First-principles data

Q: What does RPBE//rev-vdW-DF2 give for adsorbed CNC(CH3)NCHO on Ir(111) (remark: the same calculation in rev-vdW-DF2 missed its lab check)?
A: The formation energy (against CH4(g), NH3(g), H2O(g) and H2(g)) is 6.70 eV.

Q: What does r2SCAN+rVV10 give for the etch step SOCl2(g) → Cl (on 1 Ti) + SOCl (on 1 O and 1 Ti) (SOCl2 breaking its S-Cl bond) on pristine anatase TiO2(101) (periodic slab with a lateral area of 1.16 nm²) (remark: charges from the smooth valence density)?
A: The total Bader charge of the atoms that came from the gas (at the transition state) is -0.10 e and the total Bader charge of the atoms that came from the gas (with the products adsorbed) is 0.10 e.

Task: estimate the r2SCAN with semicore states result for a Zn atom (bonded to 4 O at 1.95 to 2.12 Å) in a-InGaZnO (In:Ga:Zn = 5:1:6) (quenched structure 2, no defects) (remark: such values missed their lab check; a learned potential made the glass).
Answer: quadrupole coupling C_Q of ⁶⁷Zn 24.7 MHz

Q: What does r2SCAN+rVV10 give for a top Hf atom (originally bonded to 6 F) carrying 3 I (the surface has 3 F fewer) on amorphous HfF4 (1.39 nm² cell) (remark: a state may be metastable; one site of one small amorphous model)?
A: The Bader charge of the Hf atom is 2.42 e, the total Bader charge of the ligands is -1.46 e, the outward displacement of the Hf atom is 0.11 Å, the length of the Hf atom's shortest bond to the surface is 2.05 Å and the number of the Hf atom's remaining bonds to the surface is 3.

Q: What does PBEsol ΔSCF on r2SCAN+rVV10 geometries give for a Cl atom (bonded to 3 Cu of the surface) of reacted SiHCl3 (split into Cl2HSi (on Cu) and Cl (on Cu)) on bare Cu(111) (coverage 1.14 per nm²) (remark: not checked against measurements; other products may be lower)?
A: The core-level Cl 2p3/2 binding-energy shift (relative to Cl bonded to Si in gaseous SiHCl3, after adding the adsorbate-free surface's work function) is -3.37 eV.

Q: What does PBE0-D3(BJ) give for the gas-phase reaction Co(CO)2(NO)(N2) → Co(CO)2(NO) + N2 (remark: this method missed its lab check; the functionals disagree widely)?
A: The bond dissociation enthalpy at 298 K is 57.8 kJ/mol and the reaction entropy at 298 K and 1 bar is 143 J/(mol K).

Q: What does PBE0-D3(BJ)//ωB97X-D3(BJ) give for gaseous B(NMe2) (name: (dimethylamido)boron)?
A: The vertical ionization energy is 8.27 eV.

Task: estimate the HSE06 + transition-state theory with a kT/h prefactor result for intact Al–O bond near the amorphous Al2O3/amorphous InGaZnO4 interface (0.8 Å into the amorphous Al2O3 from interface 2, total charge 0, reaction: Al-O + H2 → Al-H + H-O) (remark: one path at one site in one model; not checked against measurements).
Answer: log10 of the zero-point-corrected forward rate per second (at 125 °C) 5.6 and log10 of the zero-point-corrected forward rate per second (at 400 °C) 8.8

Task: estimate the r2SCAN on r2SCAN+rVV10 geometries result for a C atom (bonded to 3 H and C; 1.6 Å above the adsorbate-free surface's top heavy atom; one of 2 alike) of intact adsorbed GaEt3 on (101) surface of α-cristobalite SiO2 with a single-silanol density of 4.9 nm⁻² (θ = 0.61 nm⁻²).
Answer: Bader charge of C (ground state) 0.02 e, Bader charge of C (with the core hole, counting its charge) -1.12 e, adsorbate's gain of Bader electrons with the core hole (which overstates the charge transfer) 0.04 and range of the initial-state C 1s shifts over the like atoms (highest less lowest) 0.23 eV

Task: estimate the optB88-vdW//rev-vdW-DF2 result for the decomposition of surface-bound CCHC(C)O to surface-bound CCHCC and oxygen adatom on Ru(10-11) (remark: not checked against measurements).
Answer: reaction energy (each species adsorbed separately) -0.47 eV

Q: What does r2SCAN+rVV10 give for the etch step (*N)2(*NH)SiF + HF(g) → (*N)2SiF2···*NH2 (HF adding across the Si-N back bond (to *NH); biaxially strained by +4%) on β-Si3N4(0001) with 6.0 NH2 and 6.0 NH per nm² (1.62 nm² cell)?
A: The highest occupied level of the slab (before the step, relative to vacuum) is -4.52 eV, the lowest unoccupied level of the slab (before the step, relative to vacuum) is -0.54 eV and the change in the cell's outward dipole (at the transition state, from the surface before the step) is -0.29 e Å.

Q: What does transition-state theory on HSE06-D3(BJ)//r2SCAN+rVV10 give for AsH3 adsorbed on Si0.5Ge0.5(100)-(2×1), with one Cl on each dimer atom (1.22 nm² cell) (remark: not checked against measurements; one random arrangement of the alloy)?
A: The log10 of the rate constant of molecular desorption in s⁻¹ (150 °C) is 12.6, the log10 of the rate constant of molecular desorption in s⁻¹ (250 °C) is 12.8, the log10 of the rate constant of molecular desorption in s⁻¹ (350 °C) is 13.0 and the log10 of the rate constant of molecular desorption in s⁻¹ (450 °C) is 13.0.

Task: estimate the harmonic transition-state theory on RPBE//rev-vdW-DF2 result for the reaction CH2CH* → CH2* + CH* on Si-terminated TaSi2(10-12) (remark: the surface itself rearranges).
Answer: log10 of the backward rate constant in s⁻¹ (300 °C, per site at unit coverages) 4.6

Task: estimate the r2SCAN + T-matrix and Boltzmann transport result for Zr on the Ga site in GaInZnO4 (space group #160) (ordered approximant, net defect charge +1 e, 1×10²⁶ defects/m³, e-ph scattering omitted) (remark: this method missed its lab check on dopants that give free carriers; the real, disordered material conducts heat much less well).
Answer: mean phonon-defect scattering rate from the mass change alone (0.5 THz) 0.00054 ns⁻¹, mean phonon-defect scattering rate from the mass change alone (1 THz) 0.0087 ns⁻¹, mean phonon-defect scattering rate from the mass change alone (1.5 THz) 0.048 ns⁻¹, mean phonon-defect scattering rate from the mass change alone (2 THz) 0.15 ns⁻¹, mean phonon-defect scattering rate from the mass change alone (3 THz) 0.33 ns⁻¹ and mean phonon-defect scattering rate from the mass change alone (4 THz) 3.1 ns⁻¹

Q: What does scalar-relativistic CCSD(T) give for a free pair of neutral helium and cadmium atoms (lowest-energy state found, with respect to the isolated atoms) (remark: not checked against measurements)?
A: The interaction energy (0.07 Å apart) is 11192.7 eV, the interaction energy (0.1 Å apart) is 6494.7 eV, the interaction energy (0.125 Å apart) is 4480.1 eV, the interaction energy (0.15 Å apart) is 3254.6 eV, the interaction energy (0.2 Å apart) is 1927.0 eV and the interaction energy (0.25 Å apart) is 1253.6 eV.

Task: estimate the r2SCAN-D4//ωB97X-D3(BJ) result for the gas-phase dissociative ionization e⁻ + SnMe(NH2)3 → Sn(NH2)3⁺ + CH3 + 2 e⁻ (remark: not checked against measurements; a structure keeps a stray imaginary mode).
Answer: thermochemical threshold energy at 0 K 9.19 eV

Task: estimate the r2SCAN+rVV10 result for the etch step CH3Cl(g) → CH3 (on 3 Mo) + Cl (on 3 Mo) (CH3Cl breaking its C-Cl bond) on uncovered Mo(110) surface (lateral cell area of 1.12 nm²) (remark: not checked against measurements; its electronic state is in doubt).
Answer: activation barrier (from the adsorbed state) 0.23 eV, transition-state energy (relative to the separated reactants) -0.59 eV and reverse barrier 3.02 eV

Q: What does transition-state theory on HSE06-D3(BJ)//r2SCAN+rVV10 give for the etch step *OH + *OH → *O + H2O(g) (H2O forming from OH and a neighbouring OH; once the site has reacted with 2 HCl) on bare NiO(100) (1.38 nm² cell) (remark: not checked against measurements; no Hubbard U; the initial surface may have a lower form)?
A: The log10 of the rate constant of crossing the barrier in s⁻¹ (25 °C) is -18.2, the log10 of the rate constant of crossing the barrier in s⁻¹ (250 °C) is -4.7 and the log10 of the rate constant of crossing the barrier in s⁻¹ (600 °C) is 2.5.

Task: estimate the ωB97M-V//r2SCAN+rVV10 result for the reaction O-H* + SiMe3(NMe2) → O-SiMe3* + HNMe2 (first ligand exchange) on hydroxylated monoclinic HfO2(001), with 7.6 bridging OH per nm² (1.06 nm² cell) (remark: r2SCAN+rVV10 missed its lab check on barriers).
Answer: activation barrier (from the adsorbed state) 0.67 eV, transition-state energy (relative to the separated reactants) -0.28 eV, reverse barrier (from the adsorbed products) 1.27 eV and overall barrier (largest rise from any state to a later one, desorption included) 0.67 eV

Q: What does HSE give for oxygen vacancy with 2 incorporated hydrogen atoms near the interface of amorphous Al2O3 on amorphous InGa3Zn2O8 (0.7 Å from interface 1 on the amorphous Al2O3 side) (remark: one site in one model; a lower structure may be missing; the passivant doesn't stay bonded at the defect; includes a wider rearrangement of the stack; an unsure charge correction; not checked against measurements)?
A: The passivation reaction energy (negative if exothermic) exchanging atoms with H2 molecules (Fermi level at mid-gap of amorphous InGa3Zn2O8) is -3.83 eV.

Q: What does B3LYP-D4/C-PCM with 12 explicit outer waters give for [WO(C2H2O3)(OH)2(H2O)]⁰(aq) (octahedral, singlet, ligand bound by 1 alcohol O and 1 carboxyl O; ligand, in any protonation state: glycolate)?
A: The mean bond length from W to the ligand's alcohol O is 1.946 Å, the mean bond length from W to the ligand's carboxyl O is 2.083 Å, the mean bond length from W to oxo is 1.739 Å, the mean bond length from W to hydroxide is 1.864 Å, the mean bond length from W to water is 2.291 Å and the number of hydrogen bonds donated to the outer waters is 4.

Q: What does rev-vdW-DF2 give for TaI5 (space group #62)?
A: The shortest I-Ta distance is 2.656 Å.

Task: estimate the r2SCAN on r2SCAN+rVV10 geometries result for intact adsorbed InCl3 on Si(100)-(2×1), with one H on each dimer atom (coverage 0.85 per nm²) (remark: at best metastable, as a reacted form is lower).
Answer: shift of the vacuum level by the adsorbate (relative to the adsorbate-free surface) 0.66 eV

Q: What does rev-vdW-DF2 give for N_Se adjacent to V_Se in the same Se plane, free-standing 2H-WSe2 single layer (remark: not checked against measurements)?
A: The binding energy (positive if they attract) (between neutral defects) is 0.04 eV.